| Formula | Space group | System | Functional | Remark | Result |
|---|---|---|---|---|---|
| Y substituting for Al at the (01-12) twin boundary in corundum Al2O3 | - | q = 0, 1 solute atom per 0.98 nm² | DD-PBE0 | not checked against measurements | E_seg at the most stable segregation site, relative to a substitutional site in bulk Al₂O₃ (negative if bound) -1.26 eV |
| clean Cu(111) | - | one impact of a neutral 35 eV Ar atom, impact along the surface normal, target point offset 0.1 Å from the highest Cu, initial lateral distances 0.10 Å to top Cu and 1.36 Å to subsurface Cu (2.1 Å deep), substrate temperature 0 K, depths referenced to the highest host atom, positive inward | r²SCAN molecular dynamics | one trajectory, not a mean | projectile kinetic energy Ek at time 1 fs 35.02 eV; projectile kinetic energy Ek at time 6 fs 34.96 eV; projectile kinetic energy Ek at time 11 fs 34.77 eV; projectile kinetic energy Ek at time 16 fs 33.52 eV; projectile kinetic energy Ek at time 21.4 fs 19.87 eV; projectile kinetic energy Ek at time 23.9 fs 4.93 eV |
| H-covered Si(001)-2×1, strained by +1.5% in its plane | - | neutral As atom on Si's site, 2.44 nm² surface cell | r²SCAN+rVV10 | - | ⟨d(As–host)⟩ for the bonds of As in the top atomic layer 2.44 angstrom; ⟨d(As–host)⟩ for As in atomic layer 2 2.44 angstrom; mean length of the As atom's bonds to the host (in the third atomic layer (between the dimer rows)) 2.48 Å; mean length of the As atom's bonds to the host (in the third atomic layer (under a dimer row)) 2.42 Å; mean length of the As atom's bonds to the host (in the fourth atomic layer (between the dimer rows)) 2.46 Å; mean length of the As atom's bonds to the host (in the fourth atomic layer (under a dimer row)) 2.41 Å |
| Rh2Si | Pnma | interstitial Si | RPBE + transition-state theory with r²SCAN vibrations | the same calculation in r2SCAN missed its lab check on diffusion in compounds | log10(D_defect,c / cm² s⁻¹) at 300 °C -10.2 |
| cleavage of the B–O bond in the borosilicate glass model cluster B(OH)F-OSi(OH)₃ by aqueous H₃PO₄ | - | associative pathway, 3 additional explicit waters, etchant concentration 1 mol/L | r²SCAN-D4/SMD//B3LYP-D4 | this method missed its lab check; the change with temperature is unreliable | log10 k (Eyring, per bond, k in s⁻¹, 80 °C, 1 M etchant) 6.1; log10 k (Eyring, per bond, k in s⁻¹, 160 °C, 1 M etchant) 5.1 |
| Cu_5 adsorbed on Si(100)-(2×1) with every dimer terminated as NH₂–Si–Si–H and all NH₂ ends on the same side of the row | - | most stable configuration found, no reaction with the surface | rev-vdW-DF2 | the same calculation in r2SCAN+rVV10 missed its lab check; may include a change of the surface itself; an atom lies within the surface; rests on an intact structure that is metastable against reacting with the surface | formation energy per atom relative to the bulk metal 1.03 eV; cohesive energy per atom of the adsorbed cluster, including its bonding to the surface, vs. free atoms (positive = bound) 2.57 eV; splitting energy into 3-atom + 2-atom adsorbed clusters 0.70 eV |
| aqueous conversion of [Ca(H3SiO4)(H2O)6]⁺ (pentagonal bipyramidal, singlet, ligand bound by 1 O, protonated at O ×3) to [Ca(H3SiO4)(H2O)5]⁺ (octahedral, singlet, ligand bound by 1 O, protonated at O ×3) | - | balanced by liquid water; ligand, in any protonation state: silicate | r²SCAN-D4/SMD//B3LYP-D4 with no outer waters | not checked against measurements | ΔG°(25 °C) 4.8 kJ mol⁻¹ |
| Al(CH₂CHCH₂)(N(CH₃)₂) adsorbed at the Al/Co-terminated (110) face of CoAl | - | - | optB88-vdW//rev-vdW-DF2 | the same calculation in rev-vdW-DF2 missed its lab check | formation energy relative to Al(s), CH₄(g), NH₃(g) and H₂(g) 2.13 eV |
| zinc-blende GaAs | F-43m | interstitial N, charge 0, spin 1/2, about C2v symmetry, nucleus: N with 1 As at 1.78 Å and 2 Ga at 1.91 to 1.92 Å, part of the defect, 1.78 Å from the atom with the most spin | HSE06 | - | isotropic hyperfine parameter A_iso of ¹⁴N 2.72 MHz; ¹⁴N anisotropic hyperfine constant b (A∥ = a + 2b) 4.10 MHz; CQ(¹⁴N) -4.46 MHz; ηQ 0.10; spin-up minus spin-down electron count in the atom's Voronoi cell 0.069 electrons; Ns↑ − Ns↓ in the atom's PAW sphere 0.002 electrons |
| gas-phase dissociative ionization e⁻ + Zr(NCO)(OMe)3 → Zr(NCO)(OMe)2⁺ + OCH3 + 2 e⁻ | - | - | PBE0-D3(BJ)//ωB97X-D3(BJ) | not checked against measurements | Eth (thermochemical, 0 K) 11.07 eV |
| amorphous In-Ga oxide (In:Ga = 1:1) | - | O atom (neighbours Ga at 1.84 Å (which has 4 O), In at 2.02 Å (4 O), In at 2.25 Å (5 O)), defect-free, quenched sample 4, 1 eV broadening, energy scale calibrated to ZnO's measured peak | LAK with a full core hole on r²SCAN geometries | such values missed their lab check; a learned potential made the glass | photon energy at which the O K-edge absorption cross section first reaches 0.25 Mb 531.31 eV; center of mass of the O K-edge XAS spectrum between 528 and 548 eV 538.61 eV; energy of the 1st of 4 peaks in the oxygen K-edge X-ray absorption spectrum 532.6 eV; energy position of oxygen K-edge XANES peak 2 of 4 535.9 eV; energy of the 3rd of 4 absorption maxima at the oxygen K edge 540.7 eV; O K-edge XANES peak energy (peak 4 of 4) 547.2 eV |
| clean Mo(110) | - | reaction [C4H9S]* + Ru(tmm)(CO)3 → [C4H9S]Ru(tmm)(CO)2* + CO (Ru(tmm)(CO)3 = tricarbonyl(trimethylenemethane)ruthenium) at a full inhibitor layer of butanethiol (bound by BuSH → C4H9S* + ½ H2; 5.9 per nm²), 1.54 nm² supercell | rev-vdW-DF2//r²SCAN+rVV10 | not checked against measurements; from a constrained structure, not a true saddle; other bonds change too | ETS relative to the separated reactants 3.47 eV; activation energy from the adsorbed state 3.77 eV |
| β-Si₃N₄(0001) with OH at 6.0 × 10¹⁴ cm⁻² and NH at 6.0 × 10¹⁴ cm⁻² | - | ordered monolayer of the silanetriol C12H12O3Si (O-H* + R-Si(OH)3 → O-Si(OH)2R* + H2O, R = biphenyl-4-yl), 2 × 10¹⁴ molecules/cm², 1 per cell | BEEF-vdW on rev-vdW-DF2 geometries | this kind of calculation missed its lab check; such changes were mostly too negative; the silanes aren't cross-linked | work function shift ΔΦ on coating (vacuum-level step, excluding band bending) -1.52 eV |
| cubic diamond (C) | - | nitrogen at a substitutional site (N_C), best-case growth conditions for incorporation, μ_N = -1.03 eV and μ_C = 0.12 eV with the elemental standard states as zero | r²SCAN with HSE06 band edges | not checked against measurements | ΔEf(q = +1) with the Fermi energy at the VBM 1.53 eV; ΔEf(q = 0) with the Fermi energy at the VBM 4.91 eV; ΔEf(q = -1) with the Fermi energy at the VBM 9.51 eV; defect formation enthalpy with the Fermi energy at midgap 4.18 eV |
| Al₀.₇₅Sc₀.₂₅N (wurtzite), Mg content 8.33% and Si content 8.33% of cation sites | - | no applied stress, one SQS realization with cell contents Al₂₈Sc₁₂Si₄Mg₄N₄₈ | HSE06 | - | basal-plane static dielectric constant at fixed strain 9.08; static relative permittivity εr along c at constant strain 12.49 |
| Si₂N₂O on (001)-oriented Si | - | model's 11 Si atoms bonded to two N and two O in the amorphous Si2N2O in a stack | PBEsol on HSE06 geometries | atoms' shifts narrowly missed their lab check; one small model of the interface; the frozen core made Si's shifts 12% too large in test molecules; includes this model's interface dipole | mean initial-state Si 2p binding energy shift relative to the average in the Si interior 1.17 eV; lowest initial-state Si 2p BE shift with respect to the average line position in the Si interior 0.63 eV; max. initial-state Si 2p BE shift (vs. mean BE in the Si interior) 1.41 eV |
| 4H-SiC | P6₃mc | nitrogen–oxygen defect pair (N_C–O_C), 4H polytype, charge 0, spin 1/2, on the hexagonal site of C and the quasi-cubic site of C, about Cs symmetry, nucleus: Si with 2 C at 1.87 Å and 1 Si at 2.47 Å, with the most spin | HSE06 | this charge is never the stable one | spin-up minus spin-down electron count in the atom's Voronoi cell 0.475 electrons; Ns↑ − Ns↓ in the atom's PAW sphere 0.076 electrons; net p-electron spin within the atom's projector augmented-wave sphere 0.182 electrons; Nd↑ − Nd↓ in the atom's PAW sphere -0.001 electrons |
| Ti_W with an adjacent Se vacancy in freestanding single-layer 2H-WSe₂ | - | - | HSE06 | - | most stable charge state for EF at midgap -1 e; most positive stable charge state 0.00 e; most negative stable charge state -2 e |
| gas-phase reaction Se(OiPr)2 → SeH(OiPr) + Me2CO | - | - | PBE0-D3(BJ) | not checked against measurements | single-step enthalpy barrier at 298 K 209.9 kJ mol⁻¹; one-step activation entropy at 298 K and 1 bar 1 J/(mol K) |
| aqueous cleavage of the Si-Si bond of Si(OSiH3)(SiH3)(OH)-SiH3 (a cluster model of silicon with oxygen) by water | - | 3 additional explicit water molecules, pure water, associative mechanism | ωB97M-V/SMD//B3LYP-D4 | this method missed its lab check | product complex (PC) electronic energy relative to infinitely separated reactants -143.6 kJ mol⁻¹ |
| an extra Mo atom in amorphous TiO2 | - | charge +4, Fermi level at mid-gap, mean over cells' lowest sites | r²SCAN+rVV10 on r²SCAN geometries | not checked against measurements; a learned potential made the glass; charge or spin leaves the guest in some cells | solution energy referenced to bulk Mo -3.99 eV; formation energy with μ_Mo set to the energy of an isolated Mo atom -9.98 eV |
| alpha-quartz SiO2 | P3221 | As on Si's site next to P on Si's site, charge -1, spin 1/2, about C1 symmetry, nucleus: O with 1 Si at 1.59 Å and 1 As at 1.82 Å, 1.82 Å from the atom with the most spin | HSE06 | this charge is never the stable one | oxygen-17 hyperfine interaction tensor eigenvalue closest to zero -0.65 MHz; intermediate-magnitude principal value of the ¹⁷O hyperfine tensor -1.27 MHz; ¹⁷O HFC principal value Aii (greatest in magnitude) -21.3 MHz; core-polarization contribution to the ¹⁷O isotropic hyperfine coupling constant 4.72 MHz |
| peroxide O-O bond arising from self-trapping of holes (net charge +2) in the amorphous InGaZnO₄ network | - | located within a few Å of an O atom contributing to the VBM, whose bonds were originally 1.87 and 1.90 Å to Zn and 2.06 Å to In | HSE06 | a learned potential made the glass; not checked against measurements, and a related check on crystals missed; a single hole may be bound too weakly; one site in one model; a lower form of another sort isn't counted | correlation energy U -0.64 eV |
| reaction Ni(cyclo[CCHCHCHCH])(NO)* → Ni(NO)* + cyclo[CCHCHCHCH]* on Ni/Si-terminated NiSi(111) | - | - | optB88-vdW//rev-vdW-DF2 | the same calculation in rev-vdW-DF2 missed its lab check | transition-state energy relative to the adsorbed reactant 1.16 eV |